Computed values

With r²SCAN+rVV10, we obtain for P6/mmm ZrB2(10-11)/Fm-3m MgO(100), coincidence cell 2 a shortest distance across of 2.34 Å and an interface dipole of 1.50 eV.
Calculations on I4/mmm In(001)/Fm-3m NaBr(100) with r²SCAN+rVV10 yield a shortest distance across of 3.36 Å and an interface dipole of 0.344 eV.